Computed values

DFT (r2SCAN) run on (213̄2) TB in AlB₂-type TiB₂ (remark: not checked against measurements) finished: work of separation = 3.96 J m⁻²
DFT (r2SCAN) run on the Σ79 (10 7 3)[-111] symmetric tilt grain boundary in bcc W (remark: not checked against measurements) finished: work of separation = 4.84 J m⁻²
DFT (r2SCAN) run on face-centred cubic Ir(111) / B / face-centred cubic Ir(111) stack with B at 3.5 × 10¹⁴ cm⁻², lower layer first, close-packed directions parallel, aligned electrodes (remark: this method missed its lab check; an idealized interface) finished: W_sep,min = 4.76 J m⁻²
DFT (r2SCAN) run on Σ29 (520)[001] symmetrical tilt grain boundary in face-centered cubic aluminum (remark: not checked against measurements) finished: work of separation = 1.64 J m⁻²